DFT results

## AuFr₂Cl₅ in P4/mmm, #123, fixed Fr₂CuCl₅ cell
PBEsol results
lowest Γ-point phonon frequency excluding acoustic modes (imaginary reported as negative): 39.10 cm⁻¹

## AuMgNaF₆ in P312, #149
PBEsol results
remark: doubtful: two programs disagree under PBEsol
lowest Γ-point phonon frequency excluding acoustic modes (imaginary reported as negative): -209.1 cm⁻¹

## SnInSb₂ in R3̄m, #166
PET-OMat-S (machine-learned potential) results
lowest Γ-point phonon frequency excluding acoustic modes (imaginary reported as negative): 78.15 cm⁻¹

## ZrSi₂CGe₂ in Imm2, #44, biaxial ε_∥ = -3%, (100) plane
PET-OMat-S (machine-learned potential) results
lowest Γ-point phonon frequency excluding acoustic modes (imaginary reported as negative): 50.77 cm⁻¹

## CaLiP in P63/mmc
MACE-MPA-0 (machine-learned potential) results
lowest Γ-point phonon frequency excluding acoustic modes (imaginary reported as negative): 63.47 cm⁻¹

## CuSrBaAs₂ in Cmc2₁, #36
PET-OMat-S (machine-learned potential) results
remark: doubtful: it relaxed to a cell whose proportions differ from the given one's by over 8%
lowest Γ-point phonon frequency excluding acoustic modes (imaginary reported as negative): 43.85 cm⁻¹

## tetragonal KHF₂
r2SCAN+D3(BJ) results
lowest Γ-point phonon frequency excluding acoustic modes (imaginary reported as negative): 98.03 cm⁻¹
orientationally averaged electronic relative permittivity ε_r,∞: 1.890
isotropically averaged refractive index n(λ → ∞): 1.375
birefringence Δn (n_e − n_o): -0.022
measured: refractive index = 1.327 (at 589 nm, least principal value)

## ZnCd₂PbSe₄ in Pm, #6, biaxial ε_∥ = +1.2%, (001) plane
PBEsol results
lowest Γ-point phonon frequency excluding acoustic modes (imaginary reported as negative): 19.11 cm⁻¹

## gamma′-Co₄N, biaxial ε_∥ = +1.6%, (001) plane
PBEsol results
lowest Γ-point phonon frequency excluding acoustic modes (imaginary reported as negative): 91.91 cm⁻¹

## linzhiite (FeSi₂), +2% [001] uniaxial strain
rVV10 results
lowest Γ-point phonon frequency excluding acoustic modes (imaginary reported as negative): 221.5 cm⁻¹

## AlNiRuNb in I4̄m2, #119
HSE06 results
lowest Γ-point phonon frequency excluding acoustic modes (imaginary reported as negative): 156.2 cm⁻¹

## Mg₂GeO₄ in Imma, #74, external pressure of 16 GPa
r²SCAN results
lowest Γ-point phonon frequency excluding acoustic modes (imaginary reported as negative): 167.3 cm⁻¹
orientationally averaged electronic relative permittivity ε_r,∞: 3.120
isotropically averaged refractive index n(λ → ∞): 1.766
measured: Mg2GeO4 (spinel, Fd-3m) at ambient pressure: refractive index = 1.768 (at 589 nm)

## Ni₂Nb in P6/mmm, #191, fixed MoNi₂ cell
r²SCAN results
remark: doubtful
lowest Γ-point phonon frequency excluding acoustic modes (imaginary reported as negative): -48.82 cm⁻¹

## SnInAg₂Ba in Imm2, #44
PET-OMat-S (machine-learned potential) results
lowest Γ-point phonon frequency excluding acoustic modes (imaginary reported as negative): 18.30 cm⁻¹

## InHgRbBr₆ in P312, #149
PBEsol results
lowest Γ-point phonon frequency excluding acoustic modes (imaginary reported as negative): 25.40 cm⁻¹
orientationally averaged electronic relative permittivity ε_r,∞: 3.531
isotropically averaged refractive index n(λ → ∞): 1.879

## CrIr3 in Pm-3m, +1% uniaxial strain along [111]
MACE-MPA-0 (machine-learned potential) results
lowest Γ-point phonon frequency excluding acoustic modes (imaginary reported as negative): 112.2 cm⁻¹